DFT results

Calculations on ordered AlAs0.25P0.25Sb0.5 (P1) with PET-OMat-S (machine-learned potential) yield an isotropic shear modulus μ (Hill approximation) of 34.83 GPa, a Hill-averaged Young's modulus of 87.42 GPa, an ω_max(Γ) of the simulation cell of 388.8 cm-1, a ΔE relative to the Pm ordered structure (46% unlike pairs) of 4.799 meV/atom, a Hill-averaged Poisson ratio of 0.255 and an empirical Vickers hardness estimate of 5.259 GPa.
With SevenNet-0 (machine-learned potential), we obtain for ordered Hf0.5Zr0.5NbO4 (P-4m2) (biaxially strained by +3% in the (001) plane, cell otherwise fixed) a strain energy of 27.62 meV/atom and a mean in-plane normal stress in the tension-positive convention of 12.33 GPa.
With LDA, we obtain for an ultrathin sheet of PtHfSe4 a CBM depth below vacuum of 5.15 eV.
Calculations on MnB2 (P6/mmm) ((0001)-plane biaxial strain: -0.8%) with PET-OMat-S (machine-learned potential) yield a strain energy of 2.169 meV/atom and a mean in-plane normal stress in the tension-positive convention of -5.764 GPa.
With r²SCAN, we obtain for TaNbVN3 (Pm) (+2.4% biaxial strain in the (100) plane) a maximum first-shell Nb–neighbour separation r_max of 2.256 Å and a (100) out-of-plane strain of -1.182 %.
Calculations on ZrSi5N8 (I-4) with GFN1-xTB (tight binding) (remark: doubtful: the cell is unstable against strain in DFT) yield an isotropic shear modulus μ (Hill approximation) of 59.32 GPa, a Hill-averaged Young's modulus of 161.5 GPa, a single-crystal elastic constant C11 of 249.5 GPa, a single-crystal elastic constant C12 of 183.9 GPa, a single-crystal elastic constant C13 of 160.9 GPa and a single-crystal elastic constant C33 of 241.9 GPa.
With PBEsol, we obtain for ordered Ta0.25Nb0.75C (C2/m) a ΔH_f of -0.65 eV/atom.
Calculations on purple plague (AuAl2) (Fm-3m) with PBEsol yield a density of states within about 0.2 eV of the Fermi energy of 0.304 states/eV per atom, an average Fermi velocity of 10.93 10⁵ m/s, an isotropic shear modulus μ (Hill approximation) of 41.87 GPa, a Hill-averaged Young's modulus of 112.1 GPa, a single-crystal elastic constant C11 of 154.9 GPa and a single-crystal elastic constant C12 of 96.10 GPa.
With PBEsol, we obtain for GeSi14C (P3m1) (+0.8% uniaxial strain along [11-20]) a calculated E_g of 0.00 eV.
With PET-OMat-S (machine-learned potential), we obtain for Sc5In2N7 (I4/mmm) (-1.5% uniaxial strain along [001]) a strain energy of 2.240 meV/atom and a uniaxial stress (tension positive) of -4.014 GPa.
Calculations on an ultrathin sheet of Pt2SnS6 with SevenNet-0 (machine-learned potential) yield a ΔH_f of -0.34 eV/atom.
With PET-OMAD-S (machine-learned potential), we obtain for ordered Cd0.5Zn0.5SnO3 (R3) (-1.5% strain along the [11-20] axis, no transverse cell relaxation) a strain energy of 2.341 meV/atom and a uniaxial stress (tension positive) of -4.135 GPa.